Simulation summary

- cubic In2O3, (Zn_In–H_i) defect complex, charge +1, spin 1/2, on the In site with 6 O at a mean 2.19 Å, about C1 symmetry, nucleus: In with 6 O at 2.13 to 2.29 Å, 4.79 Å from the atom with the most spin: r2SCAN on HSE06 geometries (remark: the sign means little, as η is near 1) e²Qq/h of ¹¹⁵In -92.5 MHz
- InGaZnO4 (P2/m), Tc on Ga's site, Ga and Zn ordered in rows, charge +3, spin 1/2, about Cs symmetry, nucleus: In with 6 O at 2.11 to 2.37 Å, 3.7 Å from the atom with the most spin, mean of 2 alike: DFT-HSE06 (remark: the sign means little, as η is near 1) e²Qq/h of ¹¹⁵In 188 MHz, quadrupole asymmetry parameter 0.90
- alpha-Al2O3 (R-3c, No. 167), In_Al, charge -1, spin 1/2, about C3 symmetry, nucleus: In with 6 O at 2.10 to 2.34 Å, part of the defect and with the most spin: DFT-HSE06 (remark: this charge is never the stable one) e²Qq/h of ¹¹⁵In 154 MHz, quadrupole asymmetry parameter 0.00, spin density integrated over the atom's Voronoi cell 0.403 electrons, s-orbital spin population in the atom's PAW sphere 0.355 electrons, local p-channel spin population (PAW-sphere projection) 0.021 electrons, d-projected spin magnetization within the atom's PAW sphere 0.005 electrons